ordered Mg₀.₅Cd₀.₅Te [P3m1]; r²SCAN+rVV10; one-dimensional rms displacement of Mg atoms at 298 K: 0.148 Å; one-dimensional rms displacement of Cd atoms at 298 K: 0.158 Å; one-dimensional rms displacement of Te atoms at 298 K: 0.138 Å
Ba₂BiSbO₆(011̄2)/Cu₂CdGeTe₄(001) heterojunction; r²SCAN+rVV10 with HSE06 band edges; valence band lineup (Ba₂BiSbO₆ measured from Cu₂CdGeTe₄): -0.58 eV; conduction band lineup (Ba₂BiSbO₆ measured from Cu₂CdGeTe₄): 1.56 eV
KV2Br8 [C2/m]; HSE06 hybrid DFT; maximum magnitude of the atomic-sphere moment μ(V): 1.78 μ_B
C₈H₂₀AuF₆N₄P [C2/m], 197Au Mössbauer effect; r²SCAN+rVV10; ΔEQ(Au): -10.66 mm/s; Vzz(Au): -100 ×10²¹ V/m²; asymmetry parameter of the electric field gradient at Au: 0.09
WFe₂B₄ (tungsten iron boride) [Immm]; r²SCAN+SOC; m_orb(Fe) for M ∥ [0 1 −0.12]: 0.039 μ_B
intermetallic NiRhAu₂ [P4mm]; r²SCAN+SOC; orbital magnetic moment of rhodium with spins along c: 0.069 μ_B; local orbital moment on Rh for spin quantisation along the a axis: 0.063 μ_B
intermetallic FeCo₂Pt₈ [C2/m]; r²SCAN+SOC; m_orb(Fe) for M ∥ [0.43 0 1]: 0.068 μ_B; m_orb(Co) for M ∥ [0.43 0 1]: 0.088 μ_B; m_orb(Fe) for M ∥ [−0.45 0 1]: 0.070 μ_B; m_orb(Co) for M ∥ [−0.45 0 1]: 0.055 μ_B
CsAgOsCl6 [C2]; r²SCAN+rVV10; Vzz(Os): 34.4 ×10²¹ V/m²; asymmetry parameter of the electric field gradient at Os: 0.64; Os NQCC (absolute value): 716 MHz; highest ν_NQR(Os): 382 MHz
La₆Ir₂TeSe₃ [C2/m], 193Ir Mössbauer effect; r²SCAN+rVV10; ΔEQ(Ir): 3.28 mm/s; Vzz(Ir): 19.7 ×10²¹ V/m²; asymmetry parameter of the electric field gradient at Ir: 0.71
HfW₂O₈ (hafnium tungsten oxide) [P2₁3], Nb-for-W substitution, under growth conditions most conducive to the defect, on the 4a site at (0.85, 0.85, 0.85); r²SCAN with HSE06 band edges (remark: further charges may be stable); formation energy in the 0 charge state with the Fermi level at the valence band maximum: 2.19 eV; formation energy in the -1 charge state with the Fermi level at the valence band maximum: 3.67 eV
intermetallic CaIrInSn [C2/m]; r2SCAN meta-GGA; Vzz(Ir): -6.76 ×10²¹ V/m²; asymmetry parameter of the electric field gradient at Ir: 0.77
Ga(010) on Si3N4(10−10) (α-silicon nitride structure); r²SCAN+rVV10 with HSE06 band edges; Schottky barrier height for electrons: 3.62 eV
LaTa₃O₉ (lanthanum tantalum oxide) [P2₁/m], positive charge carriers (holes); r²SCAN+SOC; maximum power factor divided by relaxation time at 300 K: 15 ×10¹⁰ W/(m K² s); maximum power factor divided by relaxation time at 600 K: 19 ×10¹⁰ W/(m K² s); maximum power factor divided by relaxation time at 900 K: 20 ×10¹⁰ W/(m K² s)
MgGa₂Se₂S₂ [R3̄m]; r²SCAN+SOC; number density of carriers of each sign without doping at 900 K: 8.4e+14 cm^-3
monoclinic WO3 [P21/c], Mo on W's site, site 4e at 0.47 0.53 0.72, in the growth that favours it most; r²SCAN with HSE06 band edges; midgap formation energy: 0.05 eV
CuAu-type In₀.₅Ga₀.₅P, Ce-for-In substitution, at the chemical potential limit most favorable to the defect; r²SCAN with HSE06 band edges (remark: further charges may be stable); formation energy in the +1 charge state with the Fermi level at the valence band maximum: 2.18 eV; formation energy in the 0 charge state with the Fermi level at the valence band maximum: 2.46 eV
SrMoF6 [P312]; r²SCAN+U; convex hull distance ΔE_hull: 17 meV atom⁻¹
Na₂Se₂ (sodium selenide) [P6₃/mmc]; HSE06+SOC; intrinsic Seebeck coefficient along the a axis at 600 K: -620 uV/K; Seebeck coefficient Sc of the undoped material at 600 K: -629 uV/K; Seebeck coefficient Sc of the undoped material at 900 K: -393 uV/K
YCoAs₂ (yttrium cobalt arsenide) [P4/nmm]; r²SCAN+SOC; orbital magnetic moment of cobalt with spins along c: 0.027 μ_B
MgNb₂O₄ (magnesium niobium oxide) [Pbcm]; HSE06+SOC; number density of carriers of each sign without doping at 900 K: 5.4e+14 cm^-3
LaNb₇O₁₂ (lanthanum niobium oxide) [P2₁/c], positive charge carriers (holes); r²SCAN+SOC (remark: The undoped crystal's own electrons and holes change the coefficient by 10 μV/K or more up to 10¹⁹ per cm³ at 600 K and up to 10²⁰ at 900 K, and the second set's often at heavier doping and lower temperature too. Those values hang on the gap, and on giving electrons and holes the same relaxation time. r2SCAN usually makes a gap too narrow); thermopower at 300 K for a doping level of 1e+21 cm⁻³: 46 uV/K
intermetallic BaSrPd₂In₂ [P3̄m1]; r2SCAN meta-GGA; A^U: 5.6
ScNi12 [I4/mmm]; r²SCAN+SOC; orbital magnetic moment of scandium with spins along c: -0.006 μ_B; local orbital moment on Sc for spin quantisation along the a axis: -0.006 μ_B
AlV₃O₉ (aluminum vanadium oxide) [C2/c], Cl-for-O substitution, 8f position, fractional coordinates 0.17, 0.04, 0.85, synthesis conditions most favouring the defect; r²SCAN with HSE06 band edges (remark: further charges may be stable); midgap formation energy: 0.53 eV